Simulation summary

Task: estimate the DFT (PBEsol) result for Na4InRh3Se8 in R-3m.
Answer: volume per atom 21.0 Å³ per atom

Q: What does DFT (r2SCAN) give for Tl2CdGeSe4 in I-42m?
A: The volume per atom is 27.9 Å³ per atom.

Q: What does hybrid DFT (HSE06) give for orthorhombic Ca2MgTe2S in Immm?
A: The volume per atom is 27.6 Å³ per atom.

Q: What does MACE-MPA-0 (machine-learned potential) give for orthorhombic AgZn2BO4 in I222?
A: The volume per atom is 10.9 Å³ per atom.

Task: estimate the PET-OMat-S (machine-learned potential) result for tetragonal Sc4TiSb5 in I4/mmm.
Answer: volume per atom 24.8 Å³ per atom

Q: What does PET-OMAD-S (machine-learned potential) give for monoclinic Au6AgIn3 in P2_1/m?
A: The volume per atom is 19.5 Å³ per atom.

Q: What does DFT (PBEsol) give for cubic MgCdGe in F-43m?
A: The volume per atom is 21.7 Å³ per atom.

Task: estimate the MACE-MPA-0 (machine-learned potential) result for rhombohedral Ce3Rh2 in R-3.
Answer: volume per atom 23.9 Å³ per atom